| Compound | Symmetry | Method | Re ε_r at 633 nm wavelength | Imaginary relative permittivity (2nk) at 633 nm |
|---|---|---|---|---|
| LaY2Al2 | P4/mbm, No. 127 | DFT-r2SCAN | -3.1 | 12 |
| LaMg3Sn2 | C2/m, No. 12 | DFT-r2SCAN | 4.8 | 22 |
| LiEu4B3N6 | Im-3m | DFT-r2SCAN | 2.1 | 2.9 |
| LaNi2Sn2 | P4/nmm | DFT-r2SCAN | -1.2 | 14 |
| Ti5Rh6Cu | Immm, No. 71 | DFT-r2SCAN | 8.3 | 23 |
| Nb5Sb4 | I4/m, No. 87 | DFT-r2SCAN | 3.9 | 19 |
| Pd7InSb2As2 | I4/mmm | DFT-r2SCAN | -13 | 21 |
| La2Pd2Au | P4/mbm, No. 127 | DFT-r2SCAN | -2.9 | 12 |